Task: estimate the optB88-vdW//r2SCAN+rVV10 result for the reaction HfCpCl3 → Hf(C5H5)Cl2* + Cl* (with one of the surface's OH pulled off it and onto the Hf, so that the unit has no bond to the surface; HfCpCl3 = trichloro(cyclopentadienyl)hafnium) on Cu native-oxide surrogate, Cu₂O(100) with 5.6 bridging OH per square nanometer (1.43 nm² periodic slab model) (remark: not checked against measurements; a product has no bond to the surface, and might desorb).
Answer: adsorbed-product state energy with respect to the isolated reactants -1.35 eV

Task: estimate the HSE06-D3(BJ)//r2SCAN+rVV10 result for the etch step (*Si)(*SiH)2SiH + HF(g) + H2O(g) → (*Si)(*SiH)SiHF + *SiH2 + H2O(g) (HF breaking the Si-Si chain bond, with H2O as the proton's relay) on Si(110), with one H on each top Si atom (1.25 nm² cell) (remark: r2SCAN+rVV10 missed its lab check on barriers; a lower path may exist).
Answer: activation energy from the adsorbed state 2.22 eV, energy of the transition state with respect to the infinitely separated reactants 1.57 eV and ΔE‡_rev (adsorbed products → TS) 1.82 eV

Q: What does LAK on r2SCAN geometries give for an In atom (neighbours O at 2.12, 2.12 and 2.16 Å; H at 2.25 Å; nearest metal In at 3.11 Å; 1.95 Å from the defect) with the most spin in its sphere at an O vacancy holding one H (charge 0; as H on metal; the missing O was bonded to 3 In; nearest metals In at 2.0 Å, In at 2.2 Å, In at 2.4 Å, Zn at 3.4 Å and Zn at 3.5 Å) in amorphous InGaZnO_x (In/Ga/Zn molar ratio 3/1/2) (remark: not checked against measurements; a learned potential made the glass; it may ionize in a larger cell; the isotropic part lacks core polarization; this form is never the stable one in HSE06)?
A: The isotropic hyperfine parameter a for In-115 is 7444 MHz, the smallest-magnitude principal value of the ¹¹⁵In hyperfine tensor is 7361 MHz, the second-strongest principal hyperfine coupling to the indium-115 nucleus is 7370 MHz and the principal ¹¹⁵In hyperfine coupling constant of greatest magnitude is 7601 MHz.

Q: What does HSE give for a substitutional B impurity at the Si site complexed with a substitutional C impurity at the Si site (B_Si–C_Si) in beta-Si₃N₄ (charge 0, spin 1/2, about C1 symmetry, nucleus: Si with 4 N at 1.72 to 1.73 Å, 1.72 Å from the atom with the most spin, the higher in isotropic coupling's size of 2 such) (remark: the isotropic part lacks core polarization)?
A: The ²⁹Si HFC Axx (principal value of smallest magnitude) is 31.4 MHz, the ²⁹Si A-tensor principal component of second-largest magnitude is 32.1 MHz and the largest-magnitude principal value of the ²⁹Si hyperfine tensor is 33.5 MHz.